[LDA] YPb₃ intermetallic (Pm-3m): DOS within ~0.2 eV of E_F = 0.526 states/eV per atom, G_VRH = 14.11 GPa, VRH Young's modulus = 39.35 GPa, elastic constant C11 = 69.79 GPa, elastic constant C12 = 58.00 GPa, elastic constant C44 = 24.97 GPa
[PBEsol] wurtzite CdS (P63mc), +2% uniaxial strain along [11-20]: a = 4.120 Å, unit-cell edge length c = 6.687 Å, density ρ = 4.810 g/cc, average nearest-neighbour interatomic distance = 2.527 Å, minimum first-shell coordination distance d_min of S = 2.527 Å, longest S bond length in the first coordination shell = 2.533 Å [experiment: unstrained CdS (hexagonal, P63mc): a = 4.137 Å, density 4.8 g/cm³]